DFT results

Compound  Symmetry  System  Method  Result
(NH4)2Mn3(P2O7)2·2H2O  P21/c  -  r²SCAN+U+rVV10  300 K effective density of valence-band states NV 1.9e+21 cm^-3; energy offset ΔE to the next same-spin valence band 0.00 eV; absolute VBM↑–VBM↓ separation 0.09 eV
ordered Hf0.5Zr1.5Co  No. 42  -  DFT (r2SCAN)  d ln M/d ln V 5.00; bulk modulus −V(∂P/∂V) 113 GPa
CsNiThSe3  No. 2  -  r²SCAN+rVV10  average QTAIM atomic volume of Cs 37.5 Å³; average QTAIM atomic volume of Ni 14.6 Å³; average QTAIM atomic volume of Th 21.8 Å³; average QTAIM atomic volume of Se 35.6 Å³
CuNiCr4Se8  No. 216  -  r²SCAN+SOC  orbital magnetic moment of copper with spins along the a axis 0.011 μ_B; orbital magnetic moment of nickel with spins along the a axis 0.121 μ_B; orbital magnetic moment of chromium with spins along the a axis -0.005 μ_B
HfRuP  No. 62  -  DFT (r2SCAN)  average QTAIM atomic volume of Hf 12.7 Å³; average QTAIM atomic volume of Ru 16.4 Å³; average QTAIM atomic volume of P 15.6 Å³
MgZrPtAu  No. 216  -  DFT (r2SCAN)  Mg–Au nearest-neighbor distance 2.86 angstrom; Mg–Pt nearest-neighbor distance 2.86 angstrom; Zr–Pt nearest-neighbor distance 2.86 angstrom
Fe3Pd  P4/mmm  -  DFT (r2SCAN)  Re(ε) at 633 nm -3.8; absorptive part ε2 of the complex permittivity for 633 nm light 17
C14H16O4S  No. 2  -  r²SCAN+rVV10  valence-band separation Ev1 − Ev2 0.26 eV
Sr2Mg5Au3  Cmc21  -  DFT (r2SCAN)  E_f -0.51 eV atom⁻¹
Tl2PdF4  No. 139  -  DFT (r2SCAN)  conduction-band effective mass parallel to the ab plane 2.1 mₑ; electron effective mass along the c axis 8.9 mₑ
RaPb2As2  R-3m  -  r²SCAN+rVV10  mean Bader charge on radium atoms 1.32 e; mean Bader charge on lead atoms 0.47 e; mean Bader charge on arsenic atoms -1.12 e
Cr3NiPt12  No. 123  -  DFT (r2SCAN)  density of states at the Fermi level 1.23 per eV per atom
YPd2Ge2  No. 129  -  DFT (r2SCAN)  Im ε_inter at ħω = 3 eV 8.3; Im ε_inter at ħω = 5 eV 7.2
IrSi2  No. 64  -  DFT (r2SCAN)  computed band gap 0.00 eV
TiIr3B4  No. 176  -  DFT (r2SCAN)  Im ε_inter at ħω = 3 eV 23; Im ε_inter at ħω = 5 eV 12
C14H24Si2  No. 12  -  hybrid DFT (HSE06)  computed smallest direct gap 5.68 eV; computed Eg (with SOC) 5.63 eV
TiIrP  No. 62  -  DFT (r2SCAN)  plasma frequency 1.52 eV; Fermi-surface rms average of vF 2.48 ×10⁵ m/s; interconnect figure of merit ρλ 56.7 ×10⁻¹⁶ Ω m²; lowest Drude plasma frequency 1.19 eV; largest principal plasma frequency 1.76 eV; resistivity × MFP along the best axis 46.6 ×10⁻¹⁶ Ω m²
RbPuSnTe3  No. 11  -  r²SCAN+rVV10  unsigned on-site spin magnetic moment (Pu, w/ SOC) 4.78 μ_B; net spin magnetisation including spin-orbit coupling 4.87 μB per formula unit
MgIrAsO6  No. 163  Ir-193 Moessbauer spectrometry  DFT (r2SCAN)  Ir isomer shift δ (vs. Ir metal) -0.11 mm/s
PrDyCrN4  No. 11  -  DFT (r2SCAN)  occupation n_2p per N atom 3.9; band center ε_2p − E_VBM of occupied N states -2.34 eV
Ti6BTe2  No. 189  -  DFT (r2SCAN)  occupation n_3d per Ti atom 3.1; band center ε_3d − EF of occupied Ti states -1.79 eV; occupation n_2p per B atom 2.8; band center ε_2p − EF of occupied B states -2.87 eV; occupation n_5s per Te atom 1.6; band center ε_5s − EF of occupied Te states -13.58 eV
C12H13B2N  No. 2  -  r²SCAN+rVV10 shifted to the HSE06 gap  direct absorption onset at α = 1 μm⁻¹ 3.46 eV; computed excess of the optical onset over the energy gap 0.10 eV; direct absorption onset at α = 10 μm⁻¹ 3.60 eV; 589 nm absorption coefficient due to k-conserving transitions 0.00 per μm; limiting efficiency of a 0.5-micrometre-thick solar cell based on the direct absorption spectrum 1.3 %
La3In2  No. 127  -  DFT (r2SCAN)  shortest In–In bond length 2.91 angstrom; La–In nearest-neighbor distance 3.36 angstrom
C10H14Cl2N10O  P2/c  -  r²SCAN+rVV10  mh* along a 3.4 mₑ; hole effective mass along [010] 4.4 mₑ
Na2UZrN4  No. 10  -  DFT (r2SCAN)  volume 13.9 Å3/atom
Sc6Ag5Au  No. 65  -  DFT (r2SCAN)  Sc–Ag nearest-neighbor distance 2.92 angstrom; Sc–Au nearest-neighbor distance 2.93 angstrom
ordered Cs0.5Na0.5GaH4  No. 148  -  DFT (r2SCAN)  electron density-of-states effective mass 1.6 mₑ; 300 K effective density of conduction-band states NC 5.3e+19 cm^-3; E_CB2 − E_CB1 0.62 eV; mh 3.2 mₑ; effective hole mass for density of states calculations 8.1 mₑ; 300 K effective density of valence-band states NV 5.8e+20 cm^-3
Sc2Ru3Ga2  No. 12  -  DFT (r2SCAN)  plasma frequency 2.43 eV; Fermi-surface rms average of vF 3.61 ×10⁵ m/s; interconnect figure of merit ρλ 32.7 ×10⁻¹⁶ Ω m²; lowest Drude plasma frequency 2.22 eV; largest principal plasma frequency 2.66 eV; resistivity × MFP along the best axis 29.2 ×10⁻¹⁶ Ω m²
Tl2CaP4O12  No. 82  -  DFT (r2SCAN)  EFG Vzz (P) -8.25 ×10²¹ V/m²; quadrupole asymmetry parameter for phosphorus 0.57
Mg2PdBi2  No. 72  -  DFT (r2SCAN)  daylight transmission at 10 nm thickness 49 %; width of the energy range where the principal components of Re ε differ in sign 0.00 eV; ⟨ε2^inter⟩ (800–2500 nm) 29
HfInBi2  No. 166  -  r²SCAN+rVV10  mean Bader charge on hafnium atoms 0.89 e; mean Bader charge on indium atoms 0.11 e; mean Bader charge on bismuth atoms -0.50 e
Sr2PdCu3Ga4  No. 115  -  DFT (r2SCAN)  Im ε_inter at ħω = 3 eV 4.7; Im ε_inter at ħω = 5 eV 6.2